trigonal InSc4BP6 [P3m1, trigonal] by PET-OMat-S (machine-learned potential) -> formation energy per atom -0.54 eV atom⁻¹